Within DFT-r2SCAN, Ti4TaMo in C2/m is found to have a universal anisotropy index of 0.07.
Within DFT-r2SCAN, La$_{6}$Mg$_{2}$CoIr in I4/m, tetragonal is found to have a universal anisotropy index of 1.6.
BaMg$_{4}$Zn$_{4}$ in P4$_{2}$/nmc, tetragonal was studied in DFT-r2SCAN, where its universal anisotropy index equals 10.
Within DFT-r2SCAN, CuZrVS4 in Imma is found to have a universal anisotropy index of 0.22.
Within DFT-r2SCAN, Ca$_{2}$IrCu$_{3}$Ge$_{4}$ in P$\bar{4}$m2, tetragonal is found to have a universal anisotropy index of 0.17.
Ba$_{2}$AsTe$_{4}$ in P2$_{1}$/m, monoclinic was studied in r2SCAN+rVV10, where its universal anisotropy index equals 0.79.
Within r2SCAN+rVV10, CuTaNbS$_{4}$ in P3m1, trigonal is found to have a universal anisotropy index of 4.2.
Within DFT-r2SCAN, VCr in Imma is found to have a universal anisotropy index of 1.1.
Within DFT-r2SCAN, Ti$_{3}$PdN in Imma, orthorhombic is found to have a universal anisotropy index of 0.43.
Within DFT-r2SCAN, MoCo$_{2}$Ni in I4/mmm, tetragonal is found to have a universal anisotropy index of 4.7.
Within DFT-r2SCAN, ZnV$_{2}$Se$_{4}$ in I4$_{1}$/amd, tetragonal is found to have a universal anisotropy index of 0.19.
Within DFT-r2SCAN, Ta$_{4}$CrMn in P4/mmm, tetragonal is found to have a universal anisotropy index of 0.34.